DFT results

crystal; symmetry; system; theory; remark; electron effective mass [m_e]
HfGeSi2O8; Cmm2; -; r2SCAN; -; 0.48
PbCs2Br4; C2/m; -; LDA; doubtful; 0.63
SnAt2; P63mc; 2D sheet, number of layers: 1; PBEsol; -; 0.18
VCsCl6; C2/m; -; r2SCAN; doubtful; 2.54
ZrCu2SSeTe; C2/m; -; r²SCAN+rVV10; -; 0.97
CaZn3Ta4N4O8; P-42m; -; PBEsol; doubtful: the gap is so narrow that the bands may be inverted; 0.18
SrCF; C2/m; -; HSEsol; -; 0.82
AlCuSeTe; Cc; -; HISS; -; 0.16